First-principles data

With SOGGA11-X, we obtain for Cd5 Hg1 Te6 (P31m) a calculated band gap of 2.85 eV.

Calculations on F6 Sn1 Sr1 (P312) (applied [11-20]–[1-100] shear of +3.6%) with r2SCAN+D3(BJ)-ATM yield a static relative permittivity of 6.3.

Calculations on D1a WNi₄ with r²SCAN yield an e-ph resistivity at 300 K (I ∥ ab) of 32.96 μΩ cm, a c-axis resistivity due to electron-phonon scattering at 300 K of 18.72 μΩ cm, an electron-phonon coupling constant λ of 0.226 and a mean free path of electrons at 300 K of 5.173 nm.

Calculations on Co1 In2 Sc3 (P4/mmm) with HSE06 yield a D(E) averaged from about 0.2 eV below to about 0.2 eV above EF of 0.269 states/eV per atom, a spin polarization P close to the Fermi level of 7.45 % and a maximum site-projected spin moment of 1.807 μ_B.

With HSE06, we obtain for Ag1 Au1 Cl6 (P312) (applied [0001]–[1-100] shear of +3.38%) a calculated lowest direct bandgap of 0.924 eV.

Calculations on Cs2 F5 O1 P1 (I4mm) with evGW0@r2SCAN yield a calculated band gap of 8.28 eV.

Calculations on Ge1 N2 O1 Ti1 (Cc) with HSE06 yield a calculated band gap of 4.00 eV.

With r²SCAN, we obtain for As1 O3 Y1 (R3m) a calculated lowest direct bandgap of 4.846 eV.

With HSE06, we obtain for AuPdIn2 (Pm) a cell volume per atom of 19.5 Å^3/atom.

Calculations on V1 W3 (P4/mmm) with RPA@r2SCAN yield a formation energy per atom of -0.08 eV per atom.

With r2SCANh, we obtain for Al1 Cd3 O6 Sc1 (R3m) (12 GPa) a calculated lowest direct bandgap of 1.879 eV.

With PBEsol, we obtain for Al2CO (R-3m) a cell volume per atom of 10.0 Å^3/atom.